DFT results

transition-state theory on r2SCAN+rVV10 run on a single V adatom on bare GaN(10-10) (remark: this method missed its lab check on barriers; a lower site may have been missed; the adatom is metastable, as it's lower once it enters or rearranges the surface; assumes that the spin changes freely along the path; functionals disagree on its spin) finished: k_hop per path along the easiest direction (T = 25 °C) = 1500 s⁻¹, k_hop per path along the easiest direction (T = 100 °C) = 140000 s⁻¹, k_hop per path along the easiest direction (T = 250 °C) = 2.4e+07 s⁻¹, k_hop per path along the easiest direction (T = 400 °C) = 4.1e+08 s⁻¹
transition-state theory on RPBE with r2SCAN+rVV10's prefactor run on one Ni adatom on the Pt(111) surface biaxially compressed by 1.5% (remark: not checked against measurements) finished: k_hop per path along the easiest direction (T = 25 °C) = 6.9e+08 s⁻¹, k_hop per path along the easiest direction (T = 100 °C) = 3.7e+09 s⁻¹, k_hop per path along the easiest direction (T = 250 °C) = 2.5e+10 s⁻¹, k_hop per path along the easiest direction (T = 400 °C) = 7.4e+10 s⁻¹
transition-state theory on RPBE with r2SCAN+rVV10's prefactor run on one Co atom coadsorbed with 0.25 monolayer of O on Cu(111) (remark: not checked against measurements; the search for paths was incomplete; the adatom is metastable, as it's lower once it enters or rearranges the surface; the added element's arrangement is assumed) finished: k_hop per path along the easiest direction (T = 25 °C) = 450 s⁻¹, k_hop per path along the easiest direction (T = 100 °C) = 47000 s⁻¹, k_hop per path along the easiest direction (T = 250 °C) = 9.4e+06 s⁻¹, k_hop per path along the easiest direction (T = 400 °C) = 1.8e+08 s⁻¹
transition-state theory on PBEsol with r2SCAN+rVV10's prefactor run on isolated Fe adatom on a 1T-SnS2 monolayer (remark: the same calculation in r2SCAN+rVV10 missed its lab check on barriers) finished: k_hop per path along the easiest direction (T = 25 °C) = 1.6e-05 s⁻¹, k_hop per path along the easiest direction (T = 100 °C) = 0.055 s⁻¹, k_hop per path along the easiest direction (T = 250 °C) = 600 s⁻¹, k_hop per path along the easiest direction (T = 400 °C) = 100000 s⁻¹
transition-state theory on r2SCAN+rVV10 run on single Cu adatom on the Al_0.75Pb_0.25 top layer of Al(111) (remark: not checked against measurements; the adatom is metastable, as it's lower once it enters or rearranges the surface; the added element's arrangement is assumed) finished: k_hop per path along the easiest direction (T = 25 °C) = 0.24 s⁻¹, k_hop per path along the easiest direction (T = 100 °C) = 110 s⁻¹, k_hop per path along the easiest direction (T = 250 °C) = 120000 s⁻¹, k_hop per path along the easiest direction (T = 400 °C) = 5.6e+06 s⁻¹
transition-state theory on r2SCAN+rVV10 run on Sn adatom on Rh(100) (remark: this method missed its lab check on barriers; the program warned about an electronic state) finished: k_hop per path along the easiest direction (T = 25 °C) = 0.52 s⁻¹, k_hop per path along the easiest direction (T = 100 °C) = 190 s⁻¹, k_hop per path along the easiest direction (T = 250 °C) = 150000 s⁻¹, k_hop per path along the easiest direction (T = 400 °C) = 6.3e+06 s⁻¹
transition-state theory on RPBE with PBEsol's prefactor run on Cu adatom on pseudomorphic 2 ML Ti/Ta(110) (remark: not checked against measurements; the added element's arrangement is assumed) finished: k_hop per path along the easiest direction (T = 25 °C) = 1.3e+09 s⁻¹, k_hop per path along the easiest direction (T = 100 °C) = 5.4e+09 s⁻¹, k_hop per path along the easiest direction (T = 250 °C) = 2.9e+10 s⁻¹
transition-state theory on PBEsol run on lone nickel adatom on a hexagonal BN monolayer (remark: the same calculation in r2SCAN+rVV10 missed its lab check on barriers; the prefactor is assumed, and may be tenfold off) finished: k_hop per path along the easiest direction (T = 25 °C) = 1.6e+07 s⁻¹, k_hop per path along the easiest direction (T = 100 °C) = 2.6e+08 s⁻¹, k_hop per path along the easiest direction (T = 250 °C) = 7.1e+09 s⁻¹, k_hop per path along the easiest direction (T = 400 °C) = 4.7e+10 s⁻¹
transition-state theory on RPBE with r2SCAN+rVV10's prefactor run on one Al adatom on the Ir(111) surface biaxially compressed by 1.5% (remark: not checked against measurements) finished: k_hop per path along the easiest direction (T = 25 °C) = 3.2e+09 s⁻¹, k_hop per path along the easiest direction (T = 100 °C) = 1.4e+10 s⁻¹, k_hop per path along the easiest direction (T = 250 °C) = 7.1e+10 s⁻¹, k_hop per path along the easiest direction (T = 400 °C) = 1.8e+11 s⁻¹
transition-state theory on PBEsol with r2SCAN+rVV10's prefactor run on Os adatom on W(100) (remark: the same calculation in r2SCAN+rVV10 missed its lab check on barriers) finished: k_hop per path along the easiest direction (T = 25 °C) = 1.8e-22 s⁻¹, k_hop per path along the easiest direction (T = 100 °C) = 1.2e-15 s⁻¹, k_hop per path along the easiest direction (T = 250 °C) = 7.7e-08 s⁻¹, k_hop per path along the easiest direction (T = 400 °C) = 0.0016 s⁻¹
transition-state theory on PBEsol with r2SCAN+rVV10's prefactor run on Mg adatom on Os(0001) (remark: the same calculation in r2SCAN+rVV10 missed its lab check on barriers) finished: k_hop per path along the easiest direction (T = 25 °C) = 7.2e+10 s⁻¹
transition-state theory on PBEsol run on Zn adatom on Pd(100) (remark: the same calculation in r2SCAN+rVV10 missed its lab check on barriers) finished: k_hop per path along the easiest direction (T = 25 °C) = 0.30 s⁻¹, k_hop per path along the easiest direction (T = 100 °C) = 130 s⁻¹, k_hop per path along the easiest direction (T = 250 °C) = 140000 s⁻¹, k_hop per path along the easiest direction (T = 400 °C) = 6.5e+06 s⁻¹